{"compound": "barium holmium palladium oxide (BaHo2PdO5)", "space_group": "No. 127", "method": "DFT-r2SCAN", "ΔE(VB1–VB2) [eV]": 0.00}
{"compound": "lead zirconium oxide (PbZr3O7)", "space_group": "No. 11", "method": "DFT-r2SCAN", "ΔE(VB1–VB2) [eV]": 0.00}
{"compound": "strontium cerium hafnium arsenide (Sr3Ce2HfAs6)", "space_group": "No. 12", "method": "r2SCAN+rVV10", "ΔE(VB1–VB2) [eV]": 0.00}
{"compound": "bismuth tantalum oxide (Bi3TaO7)", "space_group": "No. 2", "method": "DFT-r2SCAN", "ΔE(VB1–VB2) [eV]": 0.30}
{"compound": "HgInAlTe2Se2", "space_group": "No. 1", "method": "r2SCAN+rVV10", "ΔE(VB1–VB2) [eV]": 0.17}
{"compound": "cesium cadmium palladium fluoride (Cs2CdPdF6)", "space_group": "No. 139", "method": "DFT-r2SCAN", "ΔE(VB1–VB2) [eV]": 0.43}
{"compound": "α-strontium pyrovanadate", "method": "DFT-r2SCAN", "ΔE(VB1–VB2) [eV]": 0.01}
{"compound": "KScSiS4", "space_group": "No. 4", "method": "DFT-r2SCAN", "ΔE(VB1–VB2) [eV]": 0.00}